Simulation summary

At the r2SCAN level, La2MgPt3P4 (P-4m2) shows an electronic DOS at the Fermi energy of 0.29 per eV per atom.
At the r2SCAN level, Sc2TiAl (P4/mmm) shows an electronic DOS at the Fermi energy of 0.61 per eV per atom.
According to r2SCAN, YMg2Rh (Cmcm) has an electronic DOS at the Fermi energy of 0.57 per eV per atom.
According to r2SCAN, ScNb2Si2 (P4/mbm) has an electronic DOS at the Fermi energy of 0.42 per eV per atom.
At the r2SCAN level, Y3Pt3Si2 (Pnma) shows an electronic DOS at the Fermi energy of 0.43 per eV per atom.
According to r2SCAN, Au6GaAl (I4/mmm) has an electronic DOS at the Fermi energy of 0.34 per eV per atom.
At the r2SCAN level, Y4MgZn5 (P4/mmm) shows an electronic DOS at the Fermi energy of 0.73 per eV per atom.
At the r2SCAN level, Ca4Cu2Ag5 (P2/m) shows an electronic DOS at the Fermi energy of 0.34 per eV per atom.
At the r2SCAN level, Au2SiBi (R-3m) shows an electronic DOS at the Fermi energy of 0.39 per eV per atom.
According to r2SCAN, SrPtGe2 (Cmcm) has an electronic DOS at the Fermi energy of 0.42 per eV per atom.
At the r2SCAN level, LaNiGa11 (C2/m) shows an electronic DOS at the Fermi energy of 0.35 per eV per atom.
At the r2SCAN level, Ti3TaPd (C2/m) shows an electronic DOS at the Fermi energy of 0.81 per eV per atom.